Simulation summary

* the aqueous oxidation of the Ge-Si bond of GeHF2-SiH3 (a cluster model of SiGe) by peracetic acid, 3 further explicit waters, etchant at 1 mol/L, multistep oxidation: PBE0-D3(BJ)/SMD//B3LYP-D4 (remark: this method missed its lab check; ωB97M-V's barriers for Ge and SiGe are far above those from measured etch rates) ΔG‡(25 °C, largest rise from reactants or any earlier minimum) 76.3 kJ mol⁻¹, log10 of the Eyring rate constant per bond (s⁻¹) at 25 °C and 1 M etchant -0.6
* O-covered Pt(111) at a coverage of 22.5 O atoms/nm², starting from the clean surface, reaction 1/2 O2(g) → O(surface), 0.80 nm² slab cell: RPBE//r2SCAN+rVV10 (remark: r2SCAN+rVV10 missed its lab check; a rebuilt layer, which a real surface needn't reach; r2SCAN+rVV10's magnetism here may be an artefact) mean reaction energy between zero coverage and this coverage -0.45 eV, mean reaction energy between 15.0 nm⁻² and this coverage -0.54 eV
* aqueous equilibrium [Fe(CN)5(H2O)]²⁻ + CN⁻ ⇌ [Fe(CN)6]³⁻ + H2O, ligand, in any protonation state: cyanide: r2SCAN-D4/SMD//B3LYP-D4 with 12 explicit outer waters (remark: the same calculation in ωB97M-V/SMD missed its lab check; the method's mean absolute error on like measurements is 1.9 log units) log10 of the association constant at 25 °C 7.2
* the reaction Ta(NH3)I3* → Ta(NH3)I2* + I* on N-terminated ε-TaN(10-11): harmonic transition-state theory on r2SCAN+rVV10//rev-vdW-DF2 (remark: the same calculation in rev-vdW-DF2 missed its lab check on barriers; the saddle has no imaginary mode on a rigid slab) log₁₀ of the forward rate constant k<sub>f</sub> (s⁻¹) at 200 °C 11.8, log₁₀ of the forward rate constant k<sub>f</sub> (s⁻¹) at 300 °C 11.9, log₁₀ of the forward rate constant k<sub>f</sub> (s⁻¹) at 400 °C 11.9, log10 of the backward rate constant in site⁻¹ s⁻¹ at 300 °C and unit coverages 5.0
* Ag<sub>2</sub>GeLi (space group Fm-3m, no. 225): RPBE (remark: not checked against measurements) λ 0.500, λ<sub>tr</sub> 0.485, logarithmically averaged phonon energy ħω_log 8.42 meV
* the gas-phase dissociation PtS → Pt + S: PBE0-D3(BJ)//ωB97X-D3(BJ) (remark: not checked against measurements; includes a large, rough spin-orbit shift; a ground state's spin is unsure) BDE at 0 K 4.02 eV
* free pair of neutral krypton and iodine atoms, lowest-energy electronic solution found, head-on encounter, energy as E<sub>CM</sub>: scalar-relativistic r2SCAN (remark: not checked against measurements) distance of closest approach at 1000 eV 0.693 Å, distance of closest approach at 3000 eV 0.4854 Å
* baddeleyite-type HfO<sub>2</sub>, complex of Al substituting for Hf and N substituting for O (Al<sub>Hf</sub>–N<sub>O</sub>), +1 charge state, spin-1/2, at the O site with 3 Hf neighbors at an average distance of 2.08 Å, near-C1 symmetry: HSE06 (remark: this charge is never the stable one) spin population summed over all Al atoms 0.00 electrons, spin population summed over all Hf atoms 0.00 electrons, spin population summed over all N atoms 0.75 electrons, spin population summed over all O atoms 0.25 electrons
* bare Cu(111), MoO2Cl2 adsorbed on a full inhibitor layer of butanethiol (bound by BuSH → C4H9S* + ½ H2; 6.1 per nm²), less one molecule per cell,, 1.48 nm² cell: r2SCAN+rVV10 (remark: the inhibitors move aside, over an unknown barrier) shortest Mo–S distance between the molecule and an inhibitor (Mo in the molecule, S in the inhibitor) 2.57 Å, shortest distance from the molecule's Mo to the surface's Cu 2.66 Å, shortest distance from the molecule's Cl to the surface's Cu 2.27 Å, precursor Mo height above the top non-hydrogen atom of the undisturbed layer -4.5 Å, net Bader charge on the adsorbed molecule -0.92 e
* a-InGaZnO<sub>4</sub> (cooling rate 270 K/ps), O atom (bonded to 1 In and 2 Ga; 3.24 Å from the defect) at interstitial H (charge +1; as a hydroxyl; nearest metals Zn at 2.4 Å, In at 2.6 Å, Ga at 2.6 Å, In at 2.8 Å and In at 2.9 Å): r2SCAN (remark: such values missed their lab check; a learned potential made the glass) C_Q (e²qQ/h) of ¹⁷O 3.70 MHz, EFG tensor asymmetry 0.38
* orthorhombic F<sub>3</sub>Y, Ge substituting for Y (Ge<sub>Y</sub>): HSE06 minimum Ge–F interatomic distance in charge state -3 2.24 Å, off-center displacement of Ge (charge state -3) 0.75 Å
* shorted KNbO<sub>3</sub>-based FeCAP (P4mm phase, (001) orientation) with Au(001) electrodes, 17 cation planes thick, ending in KO, fcc Au strained to fit the film, abrupt single-domain model: RPBE on r2SCAN+rVV10 geometries (remark: the same calculation in HSE06 missed its lab check; a band edge is near the Fermi level in r2SCAN+rVV10, so carriers may spill into the film) electron barrier height for polarization directed away from the interface 1.56 eV, φ<sub>Bn</sub> at the interface where P points from the film into the electrode 1.21 eV, hole barrier Φ<sub>h</sub> at the interface with negative bound polarization charge 0.08 eV, Φ<sub>p</sub> (P pointing toward the interface) 0.43 eV
* Langmuir–Hinshelwood reaction between Al(N(CH<sub>3</sub>)<sub>2</sub>)3* and RhCl(CO)<sub>2</sub>* yielding Al(N(CH<sub>3</sub>)<sub>2</sub>)3Cl* and Rh(CO)<sub>2</sub>* on the Al/Rh-terminated RhAl(110) slab: RPBE//rev-vdW-DF2 E<sub>TS</sub> − E<sub>IS</sub>, with the reactants adsorbed separately as the initial state 1.14 eV
* Ge (space group Fd-3m, no. 227), antimony on the germanium site at the undissociated screw dislocation, Burgers vector 1/2⟨110⟩, line along ⟨110⟩, core structure: glide set, reconstructed with a double period, one defect per 16.1 Å of line: r2SCAN (remark: this method missed its lab check in Si) defect–dislocation interaction energy, attraction counted as positive, Fermi energy 0.05 eV above the valence band edge 0.25 eV, defect–dislocation interaction energy, attraction counted as positive, Fermi energy 0.15 eV above the valence band edge 0.25 eV
* gaseous GeOCl2⁺, doublet, cation of: dichlorooxogermanium: ωB97X-D3(BJ) Ge Hirshfeld charge 0.77 e, O Hirshfeld charge -0.04 e, Hirshfeld charge on each Cl atom 0.13 e, Hirshfeld N<sub>α</sub> − N<sub>β</sub> for the Ge atom 0.04, Hirshfeld N<sub>α</sub> − N<sub>β</sub> for the O atom 0.94, Hirshfeld N<sub>α</sub> − N<sub>β</sub> for each Cl atom 0.01
* gaseous Mo(cyclo[NSiH2NHSiH2])F5: ωB97X-D3(BJ) magnitude of the dipole moment 6.85 D